Simulation summary

PBEsol run on V-Fe-Pt compound V2FePt3 (space group Cmmm, no. 65) (remark: not the ground state; without LO-TO splitting) finished: highest phonon wavenumber at q = 0 (without LO–TO splitting) = 240 1/cm
PET-MAD-S 1.6 (machine-learned potential) run on TlHF2 (space group I4/mcm, no. 140) (remark: without LO-TO splitting) finished: highest phonon wavenumber at q = 0 (without LO–TO splitting) = 1451 1/cm
WC run on Ba3SrCa2 (space group P4/mmm) (remark: without LO-TO splitting) finished: highest phonon wavenumber at q = 0 (without LO–TO splitting) = 133 1/cm
PBEsol run on Ti2Cr2C3 (titanium chromium carbide) (space group R-3m, no. 166) (remark: without LO-TO splitting) finished: highest phonon wavenumber at q = 0 (without LO–TO splitting) = 711 1/cm
PET-OMAD-S (machine-learned potential) run on Mg-Ag-Ga compound MgAg3Ga3 (space group R-3m, no. 166) (remark: without LO-TO splitting) finished: highest phonon wavenumber at q = 0 (without LO–TO splitting) = 232 1/cm
rVV10 run on LaTe2S (space group Cmcm, no. 63) (remark: without LO-TO splitting) finished: highest phonon wavenumber at q = 0 (without LO–TO splitting) = 243 1/cm
MACE-MPA-0 (machine-learned potential) run on Pt-Cu-Al compound PtCu2Al2 (space group P3m1, no. 156) (remark: without LO-TO splitting) finished: highest phonon wavenumber at q = 0 (without LO–TO splitting) = 341 1/cm
PBEsol run on stannite Ag2CdGeSe4 (space group I-42m, no. 121) (remark: without LO-TO splitting) finished: highest phonon wavenumber at q = 0 (without LO–TO splitting) = 261 1/cm
PBEsol run on Nb-V-Mn compound NbVMn2 (space group P4/mmm, no. 123) (remark: without LO-TO splitting) finished: highest phonon wavenumber at q = 0 (without LO–TO splitting) = 352 1/cm
PBEsol run on WIr2In (space group P4/mmm) (remark: without LO-TO splitting) finished: highest phonon wavenumber at q = 0 (without LO–TO splitting) = 204 1/cm
PBEsol run on AgZnPO4 (space group I-4) (remark: without LO-TO splitting) finished: highest phonon wavenumber at q = 0 (without LO–TO splitting) = 993 1/cm
MACE-MPA-0 (machine-learned potential) run on La-Rh-Ni-Ga compound LaRhNiGa2 (space group P4/nmm, no. 129) (remark: without LO-TO splitting) finished: highest phonon wavenumber at q = 0 (without LO–TO splitting) = 211 1/cm
PET-OMat-S (machine-learned potential) run on TaMoSi (tantalum molybdenum silicide) (space group Ima2, no. 46) (remark: without LO-TO splitting) finished: highest phonon wavenumber at q = 0 (without LO–TO splitting) = 439 1/cm
MACE-MPA-0 (machine-learned potential) run on Sr-Pd-Au-In compound Sr2PdAuIn4 (space group Amm2, no. 38) (remark: without LO-TO splitting) finished: highest phonon wavenumber at q = 0 (without LO–TO splitting) = 126 1/cm
PBEsol run on Sc-Hf-Pd compound Sc4HfPd5 (space group P4/mmm, no. 123) (remark: without LO-TO splitting) finished: highest phonon wavenumber at q = 0 (without LO–TO splitting) = 249 1/cm
PBEsol run on MnCo4Ge6 (space group I-42m) (remark: without LO-TO splitting) finished: highest phonon wavenumber at q = 0 (without LO–TO splitting) = 351 1/cm
MACE-MPA-0 (machine-learned potential) run on La-Ir-Al compound LaIrAl2 (space group R3m, no. 160) (remark: without LO-TO splitting) finished: highest phonon wavenumber at q = 0 (without LO–TO splitting) = 352 1/cm
MACE-MPA-0 (machine-learned potential) run on Sc-Ni-Al compound ScNiAl (space group P-62m, no. 189) (remark: without LO-TO splitting) finished: highest phonon wavenumber at q = 0 (without LO–TO splitting) = 310 1/cm
MACE-MPA-0 (machine-learned potential) run on Ta5Mo4Co (space group P4/mmm) (remark: without LO-TO splitting) finished: highest phonon wavenumber at q = 0 (without LO–TO splitting) = 226 1/cm
PET-MAD-S 1.6 (machine-learned potential) run on WSnF5 (tungsten tin fluoride) (space group C2/c, no. 15) (remark: without LO-TO splitting) finished: highest phonon wavenumber at q = 0 (without LO–TO splitting) = 535 1/cm
MACE-MPA-0 (machine-learned potential) run on Ti-Co-Cu compound Ti6CoCu5 (space group C2/m, no. 12) (remark: doubtful: it relaxed to a cell whose proportions differ from the given one's by over 8%; without LO-TO splitting) finished: highest phonon wavenumber at q = 0 (without LO–TO splitting) = 244 1/cm
EAM (force field) run on Fe-Pd-Ni compound Fe4PdNi7 (space group P-1, no. 2) (remark: without LO-TO splitting) finished: highest phonon wavenumber at q = 0 (without LO–TO splitting) = 293 1/cm
MACE-MPA-0 (machine-learned potential) run on BaZrNb2O8 (barium zirconium niobium oxide) (space group P-3m1, no. 164) (remark: without LO-TO splitting) finished: highest phonon wavenumber at q = 0 (without LO–TO splitting) = 885 1/cm
PET-OMat-S (machine-learned potential) run on V-Ni compound VNi3 (space group Pmmn, no. 59) (remark: without LO-TO splitting) finished: highest phonon wavenumber at q = 0 (without LO–TO splitting) = 285 1/cm
SevenNet-0 (machine-learned potential) run on Ta-Nb-Ru compound Ta2Nb3Ru (space group Cmmm, no. 65) (remark: without LO-TO splitting) finished: highest phonon wavenumber at q = 0 (without LO–TO splitting) = 168 1/cm
PET-MAD-S 1.6 (machine-learned potential) run on RbTl2F7 (rubidium thallium fluoride) (space group Cmmm, no. 65) (remark: without LO-TO splitting) finished: highest phonon wavenumber at q = 0 (without LO–TO splitting) = 489 1/cm
PET-OMAD-S (machine-learned potential) run on Ba4Sr4Ca5 (space group I4/m) (remark: without LO-TO splitting) finished: highest phonon wavenumber at q = 0 (without LO–TO splitting) = 123 1/cm
PBEsol run on Ti-Pt-Ag-Al compound Ti2PtAgAl2 (space group P-6m2, no. 187) (remark: without LO-TO splitting) finished: highest phonon wavenumber at q = 0 (without LO–TO splitting) = 329 1/cm
PET-OMAD-S+D3(BJ) (machine-learned potential) run on TiSn3S8 (space group P2/m) (remark: doubtful: it relaxed to a cell whose proportions differ from the given one's by over 8%; without LO-TO splitting) finished: highest phonon wavenumber at q = 0 (without LO–TO splitting) = 354 1/cm
PBEsol run on Sr3Cr2O8 (strontium chromium oxide) (space group C2, no. 5) (remark: without LO-TO splitting) finished: highest phonon wavenumber at q = 0 (without LO–TO splitting) = 854 1/cm
PET-OMAD-S (machine-learned potential) run on CdHg2SSe2 (space group Cmc21, no. 36) (remark: without LO-TO splitting) finished: highest phonon wavenumber at q = 0 (without LO–TO splitting) = 269 1/cm
PBEsol run on Ca-Ir-Rh-Al compound CaIr2RhAl4 (space group R-3m, no. 166) (remark: without LO-TO splitting) finished: highest phonon wavenumber at q = 0 (without LO–TO splitting) = 353 1/cm